At the r2SCAN meta-GGA level, La5As4Bi [I4/mmm, #139] (uniaxial [110] strain of -2%) shows an average Poisson strain of 0.268 %.